First-principles data

A bromine substitutional on tellurium in rock-salt lanthanum monotelluride (substituted fraction x = 1/16) was studied in r2SCAN meta-GGA, where its length of lattice vector a equals 6.473 Å, its average distance from the dopant site to its 6 nearest neighbors equals 3.245 Å and its volumetric strain based on volume per atom equals -0.807 %. Within r2SCAN meta-GGA, an arsenic substitutional on selenium in BeCd3S3Se in R3m (substituted fraction x = 1/4) is found to have a length of lattice vector a of 7.985 Å, a c of 9.991 Å, a d_avg (doped site to nearest atom) of 2.260 Å and a volumetric strain based on volume per atom of 0.011 %. An arsenic substitutional on sulfur (next to 4 Cd) in Cd2MgS3 in I-4m2 (substituted fraction x = 1/15) was studied in DFT (PBE), where its length of lattice vector a equals 4.140 Å, its c equals 17.69 Å, its average distance from the dopant site to its 4 nearest neighbors equals 2.629 Å and its volumetric strain based on volume per atom equals 1.001 %. Within r2SCAN+D3(BJ), HfZrSe2Te2 in P-3m1 is found to have a length of lattice vector a of 3.862 Å and a c of 12.96 Å. Within DFT (PBEsol), a cadmium substitutional on gallium (4-fold site) in Ga4Sr in I4/mmm (dopant: Cd, 12.5%) is found to have a length of lattice vector a of 4.400 Å and a c of 10.87 Å. BaAg2TiSe4 in I222 was studied in DFT (PBEsol), where its length of lattice vector a equals 6.614 Å, its lattice parameter b equals 7.489 Å, its c equals 8.386 Å, its mass per unit volume equals 5.731 g/cc, its mean distance to the closest neighbouring atom equals 2.554 Å and its separation of the closest pair of atoms equals 2.400 Å. Ta2Si3C5 in I-4m2 was studied in DFT (PBEsol), where its length of lattice vector a equals 3.186 Å and its c equals 23.36 Å. HfGeSi4N8 in Pm was studied in DFT (PBEsol), where its length of lattice vector a equals 7.856 Å, its lattice parameter b equals 3.009 Å and its c equals 7.879 Å. Within DFT (PBE), a germanium substitutional on aluminum in Al2Ta5C3 in R-3m (dopant: Ge, 16.7%) is found to have a length of lattice vector a of 3.110 Å, a c of 49.39 Å, an average distance from the dopant site to its 12 nearest neighbors of 2.965 Å and a volumetric strain based on volume per atom of -0.322 %. An oxygen substitutional on nitrogen (next to 3 Nb and 3 Ta) in Nb3TaN4 in P-6m2 (substituted fraction x = 1/16) was studied in DFT (PBEsol), where its length of lattice vector a equals 2.952 Å, its c equals 11.08 Å, its average distance from the dopant site to its 6 nearest neighbors equals 2.230 Å and its volumetric strain based on volume per atom equals 0.291 %. Within DFT-LDA, NbTaC2 in R-3m is found to have a length of lattice vector a of 3.126 Å, a c of 15.31 Å, a mass per unit volume of 11.45 g/cc, a mean distance to the closest neighbouring atom of 2.205 Å and a separation of the closest pair of atoms of 2.200 Å. Ni2InBi in Pmn21 was studied in DFT (PBEsol), where its length of lattice vector a equals 3.990 Å, its lattice parameter b equals 6.434 Å, its c equals 5.280 Å, its mass per unit volume equals 10.81 g/cc, its mean distance to the closest neighbouring atom equals 2.597 Å and its separation of the closest pair of atoms equals 2.525 Å.